Formula	Symmetry	Functional	Result
Mo2Ga2C	P63/mmc	r²SCAN	square root of the c-axis mean-square displacement (MSD) of Mo at 298 K 0.055 Å; u_rms of Mo perpendicular to c at 298 K 0.053 Å; square root of the c-axis mean-square displacement (MSD) of Ga at 298 K 0.060 Å; u_rms of Ga perpendicular to c at 298 K 0.105 Å; square root of the c-axis mean-square displacement (MSD) of C at 298 K 0.068 Å; u_rms of C perpendicular to c at 298 K 0.063 Å
Sn2CaO5	P-1	r²SCAN	root mean square displacement (RMSD) of Ca along the crystallographic a axis at 298 K 0.084 Å; RMS atomic displacement (Ca, b axis, 298 K) 0.082 Å; square root of the c-axis mean-square displacement (MSD) of Ca at 298 K 0.092 Å; root mean square displacement (RMSD) of Sn along the crystallographic a axis at 298 K 0.062 Å; RMS atomic displacement (Sn, b axis, 298 K) 0.068 Å; square root of the c-axis mean-square displacement (MSD) of Sn at 298 K 0.068 Å
Ge4Se3S	P-1	r2SCAN+rVV10	root mean square displacement (RMSD) of Ge along the crystallographic a axis at 298 K 0.122 Å; RMS atomic displacement (Ge, b axis, 298 K) 0.123 Å; square root of the c-axis mean-square displacement (MSD) of Ge at 298 K 0.123 Å; root mean square displacement (RMSD) of Se along the crystallographic a axis at 298 K 0.114 Å; RMS atomic displacement (Se, b axis, 298 K) 0.114 Å; square root of the c-axis mean-square displacement (MSD) of Se at 298 K 0.116 Å
DyNbO4	C2/c	r²SCAN	root mean square displacement (RMSD) of Dy along the crystallographic a axis at 298 K 0.065 Å; RMS atomic displacement (Dy, b axis, 298 K) 0.064 Å; square root of the c-axis mean-square displacement (MSD) of Dy at 298 K 0.067 Å; root mean square displacement (RMSD) of Nb along the crystallographic a axis at 298 K 0.062 Å; RMS atomic displacement (Nb, b axis, 298 K) 0.068 Å; square root of the c-axis mean-square displacement (MSD) of Nb at 298 K 0.058 Å